Computed values

r²SCAN+rVV10 gives ScBr4 (C2/m, monoclinic) an electron effective mass at 9° from the a axis of 0.60 m_e and an electron m* at 9° relative to the a–b plane normal of 3.7 m_e.
DFT (r2SCAN) predicts that SrVHO2 (P4/mmm, tetragonal) has an electron eff. mass (ab plane) of 0.53 m_e and an effective mass of electrons along the crystallographic c axis of 8.1 m_e.
r²SCAN+rVV10 gives TaPCl10 (P-1, triclinic) a conduction-band effective mass at 14° to the b direction of 1.1 m_e, a CB effective mass me* at 25° from the a* direction of 2.2 m_e and an electron m* at 19° relative to the a–b plane normal of 5.5 m_e.
DFT (r2SCAN) gives AmAsO4 (I4_1/a, tetragonal) an electron eff. mass (ab plane) of 10 m_e and an effective mass of electrons along the crystallographic c axis of 36 m_e.
r²SCAN+U predicts that MnFeNb4O12 (P21) has an effective mass of electrons along the crystallographic c axis of 6.3 m_e, a conduction-band effective mass along the bc-plane normal of 30 m_e and a me*[010] of 41 m_e.
DFT (r2SCAN) predicts that ordered Na0.5Li0.5AsS2 (P1, triclinic) has a conduction-band effective mass at 2° to the b direction of 0.22 m_e, an electron m* (∥ a) of 0.80 m_e and an electron m* at 2° relative to the a–b plane normal of 10 m_e.
r²SCAN+rVV10 predicts that Na3CaIn3Cl8 (R-3m) has an electron eff. mass (ab plane) of 0.57 m_e and an effective mass of electrons along the crystallographic c axis of 0.72 m_e.
DFT (r2SCAN) gives ordered ZnTe0.5S0.5 (P-4m2, tetragonal) an electron eff. mass (ab plane) of 0.19 m_e and an effective mass of electrons along the crystallographic c axis of 0.17 m_e.
DFT (r2SCAN) gives Li3Y2AcS6 (C2/m, monoclinic) a me*[010] of 0.49 m_e, an electron effective mass along a direction 5° from [101] of 0.52 m_e and an electron effective mass along a direction 8° from [10−1] of 0.72 m_e.
DFT (r2SCAN) gives CaAsF5 (P2_1/c, monoclinic) an electron effective mass at 5° from the a axis of 1.9 m_e, an electron m* at 5° relative to the a–b plane normal of 8.5 m_e and a me*[010] of 14 m_e.
DFT (r2SCAN) predicts that Rb3MgH5 (I4/mcm, tetragonal) has an electron eff. mass (ab plane) of 1.0 m_e and an effective mass of electrons along the crystallographic c axis of 0.57 m_e.
DFT (r2SCAN) predicts that Ca(OH)Cl (P63mc) has an electron eff. mass (ab plane) of 0.43 m_e and an effective mass of electrons along the crystallographic c axis of 0.43 m_e.
r²SCAN+rVV10 gives Na3BaSr2BiAs2 (Amm2, orthorhombic) an electron m* (∥ a) of 0.14 m_e, an effective mass of electrons along the crystallographic c axis of 0.22 m_e and a me*[010] of 0.24 m_e.
r²SCAN+rVV10 gives LiMnP2S6 (C2, monoclinic) an electron effective mass along a direction 2° from [101] of 3.0 m_e, an electron effective mass along a direction 6° from [10−1] of 4.0 m_e and a me*[010] of 5.0 m_e.
DFT (r2SCAN) predicts that RbSr2CdF8 (Pmmm, orthorhombic) has a me*[010] of 12 m_e.
DFT (r2SCAN) gives Zr2TiPd4Sb4 (I-42m, tetragonal) an electron eff. mass (ab plane) of 0.90 m_e and an effective mass of electrons along the crystallographic c axis of 0.79 m_e.
DFT (r2SCAN) predicts that Sr2PdO4 (Pbam) has an effective mass of electrons along the crystallographic c axis of 1.4 m_e, an electron m* (∥ a) of 3.3 m_e and a me*[010] of 9.3 m_e.
r²SCAN+rVV10 predicts that CsCuPSe3 (P2_1/c, monoclinic) has a me*[010] of 0.56 m_e, an electron effective mass along a direction 6° from [10−1] of 0.67 m_e and an electron effective mass along a direction 10° from [101] of 0.98 m_e.
r²SCAN+U gives La5V2O12 (C2) a me*[010] of 7.5 m_e and an electron m* (∥ a) of 23 m_e.
r²SCAN+rVV10 gives K2HgSiS4 (C2) an electron m* at 9° relative to the a–b plane normal of 0.49 m_e, an electron effective mass at 9° from the a axis of 1.3 m_e and a me*[010] of 1.6 m_e.
r²SCAN+rVV10 gives Rb2CdPaSe4 (P2/m) an electron effective mass along a direction 16° from [101] of 16 m_e.
r²SCAN+U+rVV10 predicts that CsTlCo2Cl8 (P-1) has an electron effective mass along a direction 23° from [11−1] of 43 m_e.
r²SCAN+rVV10 gives Cs2YNpSe4 (P2/m, monoclinic) a me*[010] of 0.39 m_e, an electron m* (∥ a) of 0.51 m_e and an electron effective mass perpendicular to the ab plane of 0.73 m_e.
DFT (r2SCAN) gives Ba2Si5N8 (Pmn2_1, orthorhombic) an effective mass of electrons along the crystallographic c axis of 0.64 m_e, an electron m* (∥ a) of 2.1 m_e and a me*[010] of 4.4 m_e.